Simulation summary

crystal & space group & case & method & result \\
\hline
Pt2S2SeTe & Cm & Bi substituting for Pt (next to 1 S, 2 Se and 3 Te), 1 in 12 & rVV10 & density of states within about 0.4 eV of the Fermi level 0.268 states/eV per atom \\
Ca2RhPt3 & R-3m & - & DFT-HSE06 & density of states within about 0.4 eV of the Fermi level 0.396 states/eV per atom \\
La6Pt4CuAuIn6 & P-62m & - & WC & density of states within about 0.4 eV of the Fermi level 0.598 states/eV per atom \\
tetragonal TiRhCo2 & P4/mmm, no. 123 & neutral titanium on the rhodium site, 32 atoms/cell & vdW-DF-cx & density of states within about 0.4 eV of the Fermi level 1.261 states/eV per atom \\
hexagonal Zr5Sb3S & P6_3/mcm, no. 193 & molybdenum-for-antimony substitution, 1 out of 12 & N12 & density of states within about 0.4 eV of the Fermi level 0.596 states/eV per atom \\
orthorhombic Mg2RhIn & Cmcm, no. 63 & - & DFT-r2SCAN & density of states within about 0.4 eV of the Fermi level 0.411 states/eV per atom; energy of mixing from Rh3In and Mg3In in the P63/mmc structure -247.3 meV/atom \\
rhombohedral Co3Zn2Ge2 & R-3m, no. 166 & rhodium-for-cobalt substitution (11-fold site), 1 out of 12 & r²SCAN+rVV10 & density of states within about 0.4 eV of the Fermi level 0.614 states/eV per atom \\
orthorhombic TaMo2Si6 & C222, no. 21 & neutral missing silicon atom (next to 2 Mo, 5 Si and 3 Ta), 36 atoms/cell & DFT-r2SCAN & density of states within about 0.4 eV of the Fermi level 0.340 states/eV per atom \\